Computed values

compound; space group; system; measured; functional; remark; computed VBM–CBM gap [eV]
WNiO4; No. 13; (100)-plane biaxial strain: -3%; unstrained WNiO4 (wolframite, P2/c): band gap 2.97 eV; HSE06 hybrid DFT; not the ground state; 3.56